Computed values

DFT-PBEsol gives w-GaN:Gd with Gd at 16.7% of cation sites ((0001) film at 0% biaxial strain, one quasi-random Ga40Gd8N48 cell, uniform polarization reversal through the layered hexagonal structure) a switched charge density along c divided by two (P_s) of 120.6 μC/cm².

DFT (LDA) gives polar orthorhombic (Pca21) Hf0.5Zr0.5O2 with Ti on 6.25% of the cation sites (clamped to the polar phase's (001) plane at +3% biaxial strain, in its own lowest orientation, one quasi-random Hf15Zr15Ti2O64 cell) (remark: not checked against measurements) an energy above the polar Pca2_1 film of -19.3 meV per formula unit.